DFT results

formula; space group; case; functional; remark; result
SrAg5; P6/mmm; -; RPBE; not checked against measurements; "ballistic conductance per unit area across the (0001) plane 0.732 ×10¹⁵ S/m²; ballistic conductance per unit area across the (10-10) plane 0.497 ×10¹⁵ S/m²; ballistic conductance per unit area across the (11-20) plane 0.507 ×10¹⁵ S/m²; ballistic conductance per unit area across the (10-11) plane 0.663 ×10¹⁵ S/m²; ballistic conductance per area, mean over all planes 0.598 ×10¹⁵ S/m²"
Zr6PtSb2; P-62m; geometry optimized at the r²SCAN level; DFT (r2SCAN); -; "ballistic conductance per unit area across the (0001) plane 0.719 ×10¹⁵ S/m²; ballistic conductance per unit area across the (10-10) plane 0.207 ×10¹⁵ S/m²; ballistic conductance per unit area across the (11-20) plane 0.207 ×10¹⁵ S/m²; ballistic conductance per unit area across the (10-11) plane 0.639 ×10¹⁵ S/m²"
YNiSi3; Cmmm; r²SCAN meta-GGA geometry, axes labelled b, c, a from longest to shortest; DFT-PBEsol; -; ballistic conductance per unit area across the (111) plane 0.419 ×10¹⁵ S/m²
BaPtP; P2_13; geometry optimized at the r²SCAN level; DFT-PBEsol; -; "ballistic conductance per unit area across the (001) plane 0.142 ×10¹⁵ S/m²; ballistic conductance per unit area across the (110) plane 0.143 ×10¹⁵ S/m²; ballistic conductance per unit area across the (111) plane 0.144 ×10¹⁵ S/m²"
LaMg2Ni; Cmcm; r2SCAN structure, axes a < c < b; DFT-PBEsol; -; "ballistic conductance per unit area across the (001) plane 0.377 ×10¹⁵ S/m²; ballistic conductance per unit area across the (100) plane 0.504 ×10¹⁵ S/m²; ballistic conductance per unit area across the (010) plane 0.265 ×10¹⁵ S/m²; ballistic conductance per unit area across the (110) plane 0.477 ×10¹⁵ S/m²; ballistic conductance per unit area across the (101) plane 0.483 ×10¹⁵ S/m²; ballistic conductance per unit area across the (011) plane 0.345 ×10¹⁵ S/m²"
Au2Al; Pnma; r2SCAN-optimized geometry with lattice parameters b < a < c; DFT-PBEsol; -; "ballistic conductance per unit area across the (001) plane 0.390 ×10¹⁵ S/m²; ballistic conductance per unit area across the (100) plane 0.518 ×10¹⁵ S/m²; ballistic conductance per unit area across the (010) plane 0.590 ×10¹⁵ S/m²; ballistic conductance per unit area across the (110) plane 0.565 ×10¹⁵ S/m²; ballistic conductance per unit area across the (101) plane 0.476 ×10¹⁵ S/m²; ballistic conductance per unit area across the (011) plane 0.568 ×10¹⁵ S/m²"
Li7Sn2; Cmmm; structure optimized with r2SCAN, axes chosen so that b > a > c; DFT (r2SCAN); -; ballistic conductance per unit area across the (111) plane 0.195 ×10¹⁵ S/m²
YNiP; P63/mmc; r2SCAN structure; hybrid DFT (HSE06); -; "ballistic conductance per unit area across the (0001) plane 0.367 ×10¹⁵ S/m²; ballistic conductance per unit area across the (10-10) plane 0.412 ×10¹⁵ S/m²; ballistic conductance per unit area across the (11-20) plane 0.407 ×10¹⁵ S/m²; ballistic conductance per unit area across the (10-11) plane 0.411 ×10¹⁵ S/m²"